{"compound": "imidazole adsorbed on Mo(110), with half a layer of O in threefold hollows (2×1)", "system": "molecular adsorption, coverage 0.89 nm⁻²", "method": "r²SCAN+rVV10", "remark": "at best metastable, as a reacted form is lower in r2SCAN+rVV10", "net Bader charge of the adsorbate [e]": 0.08, "adsorbate-induced work-function shift, Δφ [eV]": -1.68}
{"compound": "interstitial O in non-crystalline In-Zn oxide of metal ratio In:Zn = 1:1", "system": "at a site where it rests at charge 0 as a peroxide ion, with O bonded to Zn at 1.97 Å, In at 2.33 Å, In at 2.40 Å, and O bonded to In at 2.17 Å, Zn at 2.35 Å, In at 2.38 Å, Fermi level at the conduction band minimum, against ½O2", "method": "r2SCAN", "remark": "a learned potential made the glass; not checked against measurements, and a related check on crystals missed; one site in one model", "formation energy at charge 0 [eV]": 0.67, "formation energy at charge -2 [eV]": -0.01}
{"compound": "a free-standing (100) film of 4 cation layers cut from monoclinic (P21/c) ZrO2", "system": "bare", "method": "HSE06 on r²SCAN+rVV10 geometries", "remark": "not checked against measurements; the k-mesh can miss a band edge", "electron affinity from the bulk CBM, averaged over both surfaces [eV]": 3.30}
{"compound": "InGaZnO₄ (amorphous, low density, 5.53 g/cm³)", "system": "Zn atom (bonded to 4 O; 3.40 Å from the defect) at interstitial H (charge -1; as a hydroxyl; nearest metals Zn at 2.4 Å, In at 2.5 Å, In at 2.5 Å, In at 2.6 Å and Ga at 2.9 Å)", "method": "r2SCAN", "remark": "such values missed their lab check; a learned potential made the glass; it may ionize in a larger cell; metals trap two of the electrons, and in HSE06 such forms are almost never as stable as charge +1", "C_Q (e²qQ/h) of ⁶⁷Zn [MHz]": 23.1, "ηQ": 0.83}
{"compound": "bare alpha-Al₂O₃ (0001)", "system": "C atom (bonded to 3 H and Si; C-Si 1.85 Å; one of 2 alike) of intact adsorbed SiMe3(OMe), θ = 0.73 nm⁻²", "method": "PBEsol ΔSCF on r²SCAN+rVV10 geometries", "remark": "its lab check passed, but had no case like this; at best metastable, as a reacted form is lower", "C 1s core-level binding energy (CLBE, from the surface's pre-adsorption vacuum level, aligned to one measured peak) [eV]": 289.53}
{"compound": "gaseous GaHF⁺", "system": "singlet, cation of: fluorohydridogallium", "method": "ωB97X-D3(BJ)", "harmonic vibrational wavenumber (mode 1 of 4, in increasing order) [1/cm]": 488, "harmonic vibrational wavenumber (mode 2 of 4, in increasing order) [1/cm]": 492, "harmonic vibrational wavenumber (mode 3 of 4, in increasing order) [1/cm]": 826, "harmonic vibrational wavenumber (mode 4 of 4, in increasing order) [1/cm]": 2206}
{"compound": "initially clean Pt(111) after adsorption of 5.0 I atoms per nm²", "system": "A = 0.80 nm² per surface cell", "method": "r²SCAN+rVV10", "remark": "r2SCAN+rVV10's magnetism here may be an artefact", "⟨Q_Bader⟩ for added I bound to 3 Pt at an fcc site [e]": 0.02, "⟨d(I–Pt)⟩ for added I with 3-fold Pt coordination in an fcc hollow [Å]": 2.725}
{"compound": "amorphous In-Ga-O with In:Ga = 3:1", "system": "In atom (neighbours O at 2.08, 2.11, 2.19, 2.23, 2.46 and 2.48 Å; nearest metal Ga at 3.17 Å; 2.74 Å from the defect) at interstitial H (charge +1; as a hydroxyl; nearest metals In at 2.7 Å, In at 2.8 Å, In at 2.8 Å, In at 3.0 Å and In at 3.0 Å)", "method": "r2SCAN", "remark": "not checked against measurements; a learned potential made the glass; includes a lasting rearrangement of the glass; without the cell's charged background, about 0.2 eV higher per unit of positive charge; with the core hole its sign may differ", "initial-state In 1s binding energy relative to the average for indium in the defect-free film [eV]": 0.58, "In 1s binding energy shift without final-state effects, relative to the same atom in the absence of the defect [eV]": 0.39}